## rock-salt NbC (Fm-3m), (100) surface
DFT (r2SCAN) results
adsorption energy of whole H2 in r2SCAN: -0.10 eV